When monoclinic NaOH (P21/m) (+1% biaxial strain in the (001) plane) is calculated with HSE06, the computed direct band gap is 4.813 eV.
When ordered Hf0.25Ti0.75O2 (Pmmm, orthorhombic) is calculated with HSEsol, the computed direct band gap is 3.263 eV.